Computed values

According to RPBE, the bcc Mo(110)/S/bcc Mo(110) junction with 7.1 S atoms per nm² (layers listed bottom to top, close-packed directions aligned) (remark: the same calculation in r2SCAN missed its lab check; an idealized interface; the parted faces rebuild) has a smallest work of separation among the possible fracture planes of 2.23 J/m². At the r²SCAN level, the fcc Cu(001)/C/fcc Cu(001) junction with 7 C atoms per nm² (layers listed bottom to top, close-packed directions aligned) (remark: this method missed its lab check; an idealized interface) shows a smallest work of separation among the possible fracture planes of 2.55 J/m². According to PBEsol, the bcc W grain boundary (symmetric tilt, Σ19, GB plane (331), rotation axis [1-10]) (remark: not checked against measurements) has a work of separation of 5.08 J/m².